{"compound": "Sn3Zr2SSe9", "space_group": "P3m1", "method": "r2SCANh", "calculated E_g^dir [eV]": 1.698}
{"compound": "MgGeSbAs", "space_group": "Ama2", "system": "C2 atomic arrangement with 58% mixed pairs", "method": "DFT (r2SCAN)", "mean atomic volume [Å3/atom]": 28.2}
{"compound": "ordered VSe1.5Te0.5", "space_group": "P-6m2", "method": "DFT (PBEsol)", "net magnetic moment μ [μB per atom]": 0.28}
{"compound": "Y2CrAlO6", "space_group": "P4/mmm", "method": "AM05", "remark": "not the ground state", "net magnetic moment μ [μB per atom]": 0.30}
{"compound": "PbHgZn2Se4", "space_group": "P3m1", "method": "DFT (PBEsol)", "formation energy per atom [eV/atom]": -0.41}
{"compound": "FeCo4Ni", "space_group": "P6/mmm", "method": "DFT (PBEsol)", "bulk elastic modulus [GPa]": 227}
{"compound": "ordered TaW0.5Mo2.5", "space_group": "I4/mmm", "method": "DFT (PBEsol)", "bulk elastic modulus [GPa]": 269}
{"compound": "TaIrGe", "space_group": "P-42m", "method": "optB86b-vdW", "mean density of states in a window of roughly ±0.4 eV centred on E_F [states/eV per atom]": 0.247}